DFT results

rev-vdW-DF2 predicts that tin(IV) sulfide (SnS$_{2}$) [R$\bar{3}$m, rhombohedral] (at a pressure of 1 GPa) has a volume of 22 Å3/atom.
PET-OMat-S (machine-learned potential) gives Cr1 Cu4 Pd1 Rh2 [P$\bar{4}$m2, tetragonal] a volume of 13 Å3/atom.
SevenNet-l3i5 (machine-learned potential) predicts that Mo5 Ti2 [I4/mmm, tetragonal] has a volume of 16 Å3/atom.
DFT-HSE06 predicts that cesium hexafluoroosmate(V) (CsOsF$_{6}$) [R$\bar{3}$m, rhombohedral] (uniaxial strain ε = +0.5% along [1$\bar{1}$00]) has a volume of 20 Å3/atom.